Calculated properties

YAgGe2 in P4/mmm by r²SCAN → spectral width of the hyperbolic regime 0.00 eV, mean interband ε″ (800–2500 nm) 52
SrCuIn in C2/m by r²SCAN → spectral width of the hyperbolic regime 0.00 eV, mean interband ε″ (800–2500 nm) 31
Mg₃TiPt₁₂ in P4/mmm by r²SCAN → spectral width of the hyperbolic regime 0.00 eV, mean interband ε″ (800–2500 nm) 42
ErPdSn in P6̄2m by r²SCAN → spectral width of the hyperbolic regime 0.00 eV, mean interband ε″ (800–2500 nm) 23
MgRh₄Zn₂Sn in R3̄m by r²SCAN → spectral width of the hyperbolic regime 0.00 eV, mean interband ε″ (800–2500 nm) 18
SrPdBi in I41md by r²SCAN+rVV10 → spectral width of the hyperbolic regime 0.22 eV, mean interband ε″ (800–2500 nm) 17
Y₂Mg₃ in P4/mmm by r²SCAN → spectral width of the hyperbolic regime 0.00 eV, mean interband ε″ (800–2500 nm) 40
ScCu₂Ga₂ in Immm by r²SCAN → spectral width of the hyperbolic regime 0.00 eV, mean interband ε″ (800–2500 nm) 36
La₂Ni₄PtGe₃ in P4̄m2 by r²SCAN → spectral width of the hyperbolic regime 0.00 eV, mean interband ε″ (800–2500 nm) 30
Sr₂Pt₃Cu in R3̄m by r²SCAN → spectral width of the hyperbolic regime 0.00 eV, mean interband ε″ (800–2500 nm) 27
LaMg₁₅ in P6̄m2 by r²SCAN → spectral width of the hyperbolic regime 0.00 eV, mean interband ε″ (800–2500 nm) 82
Mg₃Rh₃Ga₂ in Immm by r²SCAN → spectral width of the hyperbolic regime 0.00 eV, mean interband ε″ (800–2500 nm) 36